First-principles data

Within HSE06 hybrid DFT, Cs5Hg19 (I4/m, #87) is found to have a density of states within about 0.4 eV of the Fermi level of 0.380 states/eV per atom.

Within HSE06 hybrid DFT, Pt_Nb in CrB-type NbB (substitution level 1/14) is found to have a density of states within about 0.4 eV of the Fermi level of 0.243 states/eV per atom.

Ga substituting for Sb in Pd6Ge2Sb (P31m) (1 in 6) was studied in r2SCAN+rVV10, where its density of states within about 0.4 eV of the Fermi level equals 0.195 states/eV per atom.

Within r2SCAN+rVV10+SOC, W_Nb in HfNb2C2 (C2/m, #12) (substitution level 1/14) is found to have a density of states within about 0.4 eV of the Fermi level of 0.295 states/eV per atom.

Cd_Al in Zr2InAl (I4/mmm, #139) (substitution level 1/8) was studied in HSE06 hybrid DFT, where its density of states within about 0.4 eV of the Fermi level equals 0.532 states/eV per atom.

Within SCAN, Al_Ru× (next to 8 Al) in TiRu3Al2 (P4/mmm, #123) (supercell of 24 atoms) is found to have a density of states within about 0.4 eV of the Fermi level of 0.407 states/eV per atom.

Within MVS, Vac_Mg× in MgZr4InC2 (P-6m2, #187) (supercell of 32 atoms) is found to have a density of states within about 0.4 eV of the Fermi level of 0.435 states/eV per atom.

Co substituting for Ni in Nb5Ni4P4 (P-1) (1 in 8) was studied in DFT (PBEsol), where its density of states within about 0.4 eV of the Fermi level equals 0.543 states/eV per atom.

Within optPBE-vdW, Ca5GaGe2 (I4/mcm, #140) is found to have a density of states within about 0.4 eV of the Fermi level of 0.655 states/eV per atom.

Within r2SCAN meta-GGA, TiMo7N8 (P-6m2, #187) is found to have a density of states within about 0.4 eV of the Fermi level of 0.394 states/eV per atom.

Within HSE06 hybrid DFT, Ru_Ti in Pb2TiNbO6 (P4/mmm, #123) (substitution level 1/4) is found to have a density of states within about 0.4 eV of the Fermi level of 0.128 states/eV per atom.

MgLaCu2Si2 (C2/m) was studied in MS-PBEl, where its density of states within about 0.4 eV of the Fermi level equals 0.343 states/eV per atom.

FeRu2Sn3 (Imma) was studied in MS-B86bl, where its density of states within about 0.4 eV of the Fermi level equals 0.486 states/eV per atom, its spin polarisation near the Fermi level equals -18.98 % and its largest spin moment on one atom equals 2.684 μB.

Within optB86b-vdW, Mg_Zn in V7Zn (R-3m, #166) (substitution level 1/4) is found to have a density of states within about 0.4 eV of the Fermi level of 1.257 states/eV per atom.

Co_Cu in PtCuTe4 (P2/m, #10) (substitution level 1/8) was studied in r2SCAN meta-GGA, where its density of states within about 0.4 eV of the Fermi level equals 0.469 states/eV per atom.

SrCa2In2Ge (Cmcm, #63) was studied in HISS, where its density of states within about 0.4 eV of the Fermi level equals 0.305 states/eV per atom.

Sn_Si (next to 5 Si, 1 Ta and 4 W) in TaW2Mo2Si10 (I4/mmm, #139) (2.5% Sn doping) was studied in r2SCAN meta-GGA, where its density of states within about 0.4 eV of the Fermi level equals 0.164 states/eV per atom.

Hf_Ta (site 1 of 3) in Ta3Nb2C2N3 (P3m1, #156) (substitution level 1/12) was studied in SOGGA11, where its density of states within about 0.4 eV of the Fermi level equals 0.462 states/eV per atom.

A neutral H interstitial in Ca3Ga5 (P21/m) (32-atom cell) was studied in r2SCAN meta-GGA, where its density of states within about 0.4 eV of the Fermi level equals 0.289 states/eV per atom.

Within HISS, Y2Pt3Cu (P63/mmc, #194) is found to have a density of states within about 0.4 eV of the Fermi level of 0.309 states/eV per atom.

Cd_In (site 1 of 2) in CrAu12In3 (P4/mmm, #123) (substitution level 1/6) was studied in DFT (PBEsol), where its density of states within about 0.4 eV of the Fermi level equals 0.377 states/eV per atom, its spin polarisation near the Fermi level equals 0.12 %, its net spin moment of the cell equals 8.359 μB and its largest spin moment on one atom equals 3.745 μB.

Within DFT-LDA, Hg substituting for In (site 3 of 3) in In5Ga2Sb7 (F222) (1 in 15) is found to have a density of states within about 0.4 eV of the Fermi level of 0.431 states/eV per atom.

Within DFT (PBEsol), Mg2Ru2P (C2/m, #12) is found to have a density of states within about 0.4 eV of the Fermi level of 0.372 states/eV per atom.

A neutral Os vacancy in ThOs2 (Fd-3m) (24-atom cell) was studied in r2SCAN meta-GGA, where its density of states within about 0.4 eV of the Fermi level equals 0.955 states/eV per atom.

Zr2Ta3Ir (P63/mmc) was studied in TASK, where its density of states within about 0.4 eV of the Fermi level equals 0.570 states/eV per atom.

Within WC, HfPdIn2 (P4/mmm, #123) is found to have a density of states within about 0.4 eV of the Fermi level of 0.426 states/eV per atom.

Vac_Ba× (16-fold site) in Ba4SrGaAl5 (P-6m2, #187) (supercell of 44 atoms) was studied in r2SCAN meta-GGA, where its density of states within about 0.4 eV of the Fermi level equals 0.644 states/eV per atom.

Au_i× in Au3In (Pm-3m, #221) (supercell of 32 atoms) was studied in r2SCAN+SOC, where its density of states within about 0.4 eV of the Fermi level equals 0.288 states/eV per atom.

Within HSE06 hybrid DFT, CoAu3Ni3 (Imm2, #44) (remark: doubtful: the cells may be in different spin or electronic states, so their differences needn't come from the stated change) is found to have a density of states within about 0.4 eV of the Fermi level of 0.262 states/eV per atom and a spin polarisation near the Fermi level of -23.68 %.

Hf3Ta3W2C8 (P2/m, #10) was studied in DFT (PBEsol), where its density of states within about 0.4 eV of the Fermi level equals 0.298 states/eV per atom and its energy of mixing from Ta3WC4 and Hf3WC4 in the R-3m structure equals -9.884 meV/atom.

A neutral Pd vacancy (site 4 of 5) in TiPd14Sn (P4/mmm) (32-atom cell) was studied in HSE06 hybrid DFT, where its density of states within about 0.4 eV of the Fermi level equals 0.584 states/eV per atom.

Vac_Al× (4-fold site) in LaAl4 (I4/mmm, #139) (supercell of 25 atoms) was studied in DFT (PBEsol), where its density of states within about 0.4 eV of the Fermi level equals 0.466 states/eV per atom.